DFT results

Mn2VSi [Fm-3m] by r2SCAN -> mean Bader atomic volume of manganese 11.3 Å³, mean Bader atomic volume of vanadium 9.1 Å³, mean Bader atomic volume of silicon 12.9 Å³
Cu$_2$Pt$_4$Fe$_3$ [C2/m] by r2SCAN -> mean Bader atomic volume of iron 10.1 Å³, mean Bader atomic volume of platinum 17.7 Å³, mean Bader atomic volume of copper 10.7 Å³